Calculated properties

Al₁₆P₁₀SiAs₅ in Cc, #9, dopants on mutually distant sites by r²SCAN → shortest Si···Si pair distance d_min 7.534 Å
Ga₁₃Si₂Al₅B₅As₂₅ in P1, #1, close dopant pair by GGA-PBEsol → shortest Si···Si pair distance d_min 3.844 Å
ScCu5Ga6Si in P1, middle pair by r²SCAN → shortest Si···Si pair distance d_min 3.192 Å